DFT results

TaIr5Ga4 in #123 | r2SCAN meta-GGA | bulk resistivity times mean free path along the axis where the product is largest: 21.3 ×10⁻¹⁶ Ω m²
Pd7SnBi2P2 in #139 | r2SCAN meta-GGA | heat of formation: -0.4 eV per atom
C6H18N4O6 in P21/c | r2SCAN+rVV10 shifted to the HSE06 gap | refractive index extrapolated to infinite wavelength: 1.57 | electronic contribution to the dielectric constant: 2.48 | real part of the complex refractive index at 589 nm: 1.59 | birefringence Δn at long wavelengths: 0.090 | optical birefringence at 589 nm: 0.096 | Abbe no.: 56
LaY2ZrO in P4/mmm | r2SCAN meta-GGA | average QTAIM charge of La: 0.53 e | average QTAIM charge of Y: 1.11 e | average QTAIM charge of Zr: -1.23 e | average QTAIM charge of O: -1.53 e
NbZn3Al3 in #166 | r2SCAN meta-GGA | unscreened plasma energy of the conduction electrons: 5.37 eV | minimum principal-axis bare plasma energy ħω_p,min: 4.61 eV | lowest-energy plasmon: 15.41 eV | opaque-surface solar absorptance α_sol: 46 % | VLT (10 nm film): 31 % | hyperbolic window width: 0.00 eV
Ca2AuGe2Si in Fmmm | r2SCAN meta-GGA | average atomic basin volume of calcium from Bader analysis: 14.4 Å3 | average atomic basin volume of gold from Bader analysis: 30.0 Å3 | average atomic basin volume of germanium from Bader analysis: 25.7 Å3 | average atomic basin volume of silicon from Bader analysis: 22.5 Å3
LaY2Pd2AgIn3 in #38 | r2SCAN meta-GGA | distance between the nearest silver and indium atoms: 2.80 Å | distance between the nearest palladium and indium atoms: 2.84 Å | distance between the nearest yttrium and palladium atoms: 3.05 Å | distance between the nearest lanthanum and palladium atoms: 3.08 Å
CuAg5Au2 in #55 | r2SCAN meta-GGA | heat of formation: 0.0 eV per atom